ZrGa(001) slab (I4_1/amd, No. 141) / r²SCAN / vacuum work function: 3.15 eV
rhombohedral RbLuSe2(0001)/tetragonal CuInSe2(101) stack / r²SCAN+rVV10 with HSE06 band edges / valence-band edge of the film above that of the substrate: 0.682 eV / conduction-band edge of the film above that of the substrate: 2.60 eV
fcc Au(111) on top of cubic BaNbO3(111) / r²SCAN+rVV10 / interfacial work of separation: 3.03 J/m2 / minimum interfacial distance: 2.75 Å / work function difference (film minus the substrate): 1.08 eV
Fm-3m Co(100) on Fm-3m Ni(100), fit 2 / r²SCAN+rVV10 / interfacial work of separation: 5.70 J/m2 / minimum interfacial distance: 2.45 Å / work function difference (film minus the substrate): -0.572 eV
Pm-3n V3Si(100) on I4/mcm BaTe2(112) / r²SCAN+rVV10 with HSE06 band edges (remark: this method failed a lab check: a barrier's change between two metals on one substrate) / electron injection barrier: 0.423 eV / hole injection barrier: 0.657 eV
orthorhombic PtGe2(110) on top of rhombohedral LiCoO2(10-14) / r²SCAN+rVV10 / minimum interfacial distance: 1.91 Å / interface dipole: 0.210 eV
NiPt/a-HfO2 / r²SCAN (remark: a learned potential made the glass) / vacuum work function of the electrode cleaved from the insulator: 4.74 eV / unrelaxed work of adhesion: 1.84 J/m2
rhombohedral NaYS2(0001)/rhombohedral RbDyS2(0001) stack / r²SCAN+rVV10 with HSE06 band edges (remark: 4f levels left out) / valence-band edge of the film above that of the substrate: -0.232 eV / conduction-band edge of the film above that of the substrate: -0.190 eV
β-Mo2N(001) on cubic CoO(100) / r²SCAN+rVV10 with HSE06 band edges (remark: this method failed a lab check: a barrier's change between two metals on one substrate) / electron injection barrier: 1.60 eV / hole injection barrier: 2.02 eV
cuprite Cu2O(110) on top of tetragonal BaTiO3(100) / r²SCAN+rVV10 / interfacial work of separation: 1.68 J/m2 / minimum interfacial distance: 1.87 Å / interface dipole: -0.278 eV
Y2Ge (Cmcm, No. 63) / r²SCAN / density ρ: 5.21 g/cm³ / formation energy ΔEcp relative to the most competing phases: 77 meV atom⁻¹ / cohesive energy per atom: 4.80 eV atom⁻¹ / electronic DOS g(EF): 0.27 per eV per atom
orthorhombic BaZnF4(010)/tetragonal ZnSnAs2(110) stack / r²SCAN+rVV10 with HSE06 band edges / valence-band edge of the film above that of the substrate: -5.04 eV / conduction-band edge of the film above that of the substrate: 1.48 eV
MoTe2 on ZrS2 / HSE06 with r²SCAN's spin-orbit shift (remark: unreliable, as it has next to no gap) / calculated band gap of the bottom layer: 1.98 eV / calculated band gap of the top layer: 1.37 eV
Hf5GaSn3 (P6_3/mcm, No. 193) / r²SCAN / atomic volume: 20.6 Å3/atom
cubic HfO2(111)/cubic CsH(100) stack / r²SCAN+rVV10 with HSE06 band edges / valence-band edge of the film above that of the substrate: -2.78 eV / conduction-band edge of the film above that of the substrate: -0.565 eV
P21/c MoO2(100) on Immm Li2PdO2(001) / r²SCAN+rVV10 / minimum interfacial distance: 1.82 Å / interface dipole: 1.44 eV
tetragonal AgAuF4(100)/hexagonal ZnO(11-20) stack / r²SCAN+rVV10 with HSE06 band edges / valence-band edge of the film above that of the substrate: -0.596 eV / conduction-band edge of the film above that of the substrate: -0.816 eV
TaN(11-20) [P-6m2] on top of hexagonal CuS(0001) / r²SCAN+rVV10 / minimum interfacial distance: 1.91 Å
SrAs2O6 (P-31m, No. 162) / r²SCAN+rVV10 / total magnetic moment per atom: 0.00 μB/atom
rhombohedral Sb(0001) on top of monoclinic LaTaO4(001) / r²SCAN+rVV10 / minimum interfacial distance: 3.01 Å / interface dipole: 0.345 eV
Cmc21 K2S3(010) on P-1 HfZrO4(001) [baddeleyite (001)] / r²SCAN+rVV10 with HSE06 band edges / valence-band edge of the film above that of the substrate: 2.24 eV / conduction-band edge of the film above that of the substrate: -0.757 eV
tetragonal Zr5Te4(110) on top of cubic PbTiO3(100) / r²SCAN+rVV10 / minimum interfacial distance: 2.13 Å / interface dipole: -0.115 eV
Pn-3m Cu2O(110) on Fm-3m Cs2ZrCl6(110) / r²SCAN+rVV10 / interfacial work of separation: 0.363 J/m2 / minimum interfacial distance: 2.15 Å / interface dipole: 0.514 eV
orthorhombic PtGe2(110) on top of tetragonal LaCuOSe(100), lattice match 4 / r²SCAN+rVV10 (remark: this method failed a lab check: work of separation) / interfacial work of separation: 0.908 J/m2
1L GeS on a Cd(0001) electrode / r²SCAN+rVV10 with HSE06 band edges (remark: this method failed a lab check: a barrier's change between two contacts, against spectra) / electron injection barrier: 0.741 eV / hole injection barrier: 1.66 eV
Au(111) coating on SrO-ended SrTiO3(001) (cubic perovskite structure) / r²SCAN+rVV10 / interfacial distance: 2.75 Å
Pnma NiSi(111) on R-3m GeSb2Te4(0001) / r²SCAN+rVV10 / minimum interfacial distance: 2.41 Å / interface dipole: 0.140 eV
cubic LuPd(100) on top of TiO2(112) [I4_1/amd] / r²SCAN+rVV10 / minimum interfacial distance: 2.11 Å / interface dipole: -1.75 eV
cubic YZn(100) on top of fcc Pb(100), lattice match 4 / r²SCAN+rVV10 / interfacial work of separation: 2.28 J/m2 / minimum interfacial distance: 3.29 Å / work function difference (film minus the substrate): -0.726 eV
hexagonal Ti2AlC(0001) on top of trigonal BaMg2P2(10-11) / r²SCAN+rVV10 (remark: this method failed a lab check: work of separation) / interfacial work of separation: 1.79 J/m2
orthorhombic MgB7(001)/trigonal Mg3Nb6O11(0001) stack / r²SCAN+rVV10 with HSE06 band edges / valence-band edge of the film above that of the substrate: -0.749 eV / conduction-band edge of the film above that of the substrate: 0.222 eV
AlSb/Ga0.625Al0.375Sb interface (substrate: Al0.5625Ga0.4375Sb(001)) / HSE06+SOC / conduction-band edge of the second layer above that of the first layer: -0.191 eV / valence-band edge of the first layer above that of the second layer: -0.291 eV / calculated band gap of the first layer: 1.50 eV / calculated band gap of the second layer: 1.02 eV